First-principles data

r2SCAN run on TiV5Mo4 in P4/mmm finished: spectral width of the indefinite-permittivity range = 0.00 eV, ⟨ε2^inter⟩ (800–2500 nm) = 56
r2SCAN run on MnPd4Au4 in I4/mmm finished: spectral width of the indefinite-permittivity range = 0.00 eV, ⟨ε2^inter⟩ (800–2500 nm) = 24
r2SCAN run on Co3Ni in Cmmm finished: spectral width of the indefinite-permittivity range = 0.00 eV, ⟨ε2^inter⟩ (800–2500 nm) = 37
r2SCAN run on Pd3AuSn2 in Pmc21 finished: spectral width of the indefinite-permittivity range = 0.00 eV, ⟨ε2^inter⟩ (800–2500 nm) = 32
r2SCAN+rVV10 run on Sr2Pd4SnBi3 in P-4m2 finished: spectral width of the indefinite-permittivity range = 0.00 eV, ⟨ε2^inter⟩ (800–2500 nm) = 32
r2SCAN run on V2WMo2 in C2/m finished: spectral width of the indefinite-permittivity range = 0.00 eV, ⟨ε2^inter⟩ (800–2500 nm) = 50
r2SCAN run on Ca4RhCu in C2/c finished: spectral width of the indefinite-permittivity range = 0.00 eV, ⟨ε2^inter⟩ (800–2500 nm) = 35
r2SCAN run on YMg3Zn in P21/m finished: spectral width of the indefinite-permittivity range = 0.00 eV, ⟨ε2^inter⟩ (800–2500 nm) = 42
r2SCAN run on MgPd6Al8 in R-3 finished: spectral width of the indefinite-permittivity range = 0.00 eV, ⟨ε2^inter⟩ (800–2500 nm) = 19
r2SCAN+rVV10 run on YBi3 in Pmm2 finished: spectral width of the indefinite-permittivity range = 0.00 eV, ⟨ε2^inter⟩ (800–2500 nm) = 39
r2SCAN run on Mg2Ga7 in P-31m finished: spectral width of the indefinite-permittivity range = 0.00 eV, ⟨ε2^inter⟩ (800–2500 nm) = 65
r2SCAN run on Rh2CuAl3 in Cmmm finished: spectral width of the indefinite-permittivity range = 0.00 eV, ⟨ε2^inter⟩ (800–2500 nm) = 32
r2SCAN run on SrMgIn2Ga2 in P-3m1 finished: spectral width of the indefinite-permittivity range = 0.00 eV, ⟨ε2^inter⟩ (800–2500 nm) = 32
r2SCAN run on WMoRhPt in Pmmm finished: spectral width of the indefinite-permittivity range = 0.00 eV, ⟨ε2^inter⟩ (800–2500 nm) = 39
r2SCAN run on SrPd6Al4 in P-6m2 finished: spectral width of the indefinite-permittivity range = 0.00 eV, ⟨ε2^inter⟩ (800–2500 nm) = 41
r2SCAN run on Ba2Ag5Ga3 in P-4m2 finished: spectral width of the indefinite-permittivity range = 0.00 eV, ⟨ε2^inter⟩ (800–2500 nm) = 39
r2SCAN run on TaWMo2 in Immm finished: spectral width of the indefinite-permittivity range = 0.00 eV, ⟨ε2^inter⟩ (800–2500 nm) = 35
r2SCAN run on Ti8PdZn3 in P4/mmm finished: spectral width of the indefinite-permittivity range = 0.00 eV, ⟨ε2^inter⟩ (800–2500 nm) = 30
r2SCAN run on HfBeB in P-6m2 finished: spectral width of the indefinite-permittivity range = 0.00 eV, ⟨ε2^inter⟩ (800–2500 nm) = 14
r2SCAN run on SrInSn2 in P4/mmm finished: spectral width of the indefinite-permittivity range = 0.30 eV, ⟨ε2^inter⟩ (800–2500 nm) = 25
r2SCAN run on Ca3Zn2Al7 in R-3m finished: spectral width of the indefinite-permittivity range = 0.00 eV, ⟨ε2^inter⟩ (800–2500 nm) = 46
r2SCAN run on Mg3RhBi in Pm finished: spectral width of the indefinite-permittivity range = 0.00 eV, ⟨ε2^inter⟩ (800–2500 nm) = 37
r2SCAN run on Cu8Ge3 in C2/m finished: spectral width of the indefinite-permittivity range = 0.00 eV, ⟨ε2^inter⟩ (800–2500 nm) = 53
r2SCAN run on Pt3Sn2Bi in Cmcm finished: spectral width of the indefinite-permittivity range = 0.00 eV, ⟨ε2^inter⟩ (800–2500 nm) = 52
r2SCAN run on YAu7Al5 in Imm2 finished: spectral width of the indefinite-permittivity range = 0.00 eV, ⟨ε2^inter⟩ (800–2500 nm) = 62
r2SCAN run on Y6Mg5Ag in Cmmm finished: spectral width of the indefinite-permittivity range = 0.00 eV, ⟨ε2^inter⟩ (800–2500 nm) = 21
r2SCAN run on YSc2Mg in P4/mmm finished: spectral width of the indefinite-permittivity range = 0.00 eV, ⟨ε2^inter⟩ (800–2500 nm) = 33
r2SCAN+rVV10 run on PdTeS in P3m1 finished: spectral width of the indefinite-permittivity range = 0.00 eV, ⟨ε2^inter⟩ (800–2500 nm) = 53
r2SCAN run on La2Cu in I4/mmm finished: spectral width of the indefinite-permittivity range = 0.00 eV, ⟨ε2^inter⟩ (800–2500 nm) = 37
r2SCAN run on Mg4AgAu in C2/m finished: spectral width of the indefinite-permittivity range = 0.00 eV, ⟨ε2^inter⟩ (800–2500 nm) = 36
r2SCAN run on CuAg2Zn8 in C2/m finished: spectral width of the indefinite-permittivity range = 0.00 eV, ⟨ε2^inter⟩ (800–2500 nm) = 41
r2SCAN run on MgRuGa2 in Cmcm finished: spectral width of the indefinite-permittivity range = 0.00 eV, ⟨ε2^inter⟩ (800–2500 nm) = 35